AgNiIn2 in P3m1, P = 4 GPa
functional: r2SCAN
remark: doubtful: the k-mesh, or the interpolation on it, may be too coarse
density of states within about 0.2 eV of the Fermi energy: 0.469 states/eV per atom
⟨v_F⟩: 6.207 10⁵ m/s

In4NPSb2 in R3m, +3% (0001) biaxial strain, out-of-plane dimension fixed
functional: LDA
density of states within about 0.2 eV of the Fermi energy: 0.145 states/eV per atom
E(ε) − E(0): 17.63 meV atom⁻¹
average in-plane stress (tensile positive): 3.321 GPa

Cr3Cu in Cmmm
functional: r2SCAN
density of states within about 0.2 eV of the Fermi energy: 0.771 states/eV per atom
⟨v_F⟩: 3.782 10⁵ m/s

Mg2Y3Al in P-3m1, at the lattice parameters of Mg2Y3In
functional: vdW-DF-cx
density of states within about 0.2 eV of the Fermi energy: 0.984 states/eV per atom

Hf3Pt2NiAl3 in P-62m, +2.4% uniaxial strain parallel to [0001]
functional: LDA
density of states within about 0.2 eV of the Fermi energy: 0.363 states/eV per atom
E(ε) − E(0): 3.173 meV atom⁻¹
applied uniaxial stress (σ > 0 for tension): 1.646 GPa

Ti2Fe3Al in P4/mmm
functional: optB88-vdW
density of states within about 0.2 eV of the Fermi energy: 0.885 states/eV per atom

NbRu5Al4 in P4/mmm
functional: HSE06
density of states within about 0.2 eV of the Fermi energy: 0.332 states/eV per atom

CdTa2Mo in P4/mmm, at the lattice parameters of CdZr2Mo
functional: MS-B86bl
density of states within about 0.2 eV of the Fermi energy: 0.483 states/eV per atom

TaLi5Zn4 in P4/mmm
functional: LDA
remark: doubtful
density of states within about 0.2 eV of the Fermi energy: 0.466 states/eV per atom

Mn3Fe3Pt2Ni2 in P4mm
functional: GAM
density of states within about 0.2 eV of the Fermi energy: 0.653 states/eV per atom
DOS spin polarization near E_F: -40.64 %
max. atomic spin moment m_s: 3.805 μB

CaPdGa2Ge in I4mm
functional: GAM
density of states within about 0.2 eV of the Fermi energy: 0.268 states/eV per atom

Ru5CoNi in R3m
functional: TM
density of states within about 0.2 eV of the Fermi energy: 1.174 states/eV per atom
DOS spin polarization near E_F: -19.38 %
max. atomic spin moment m_s: 1.704 μB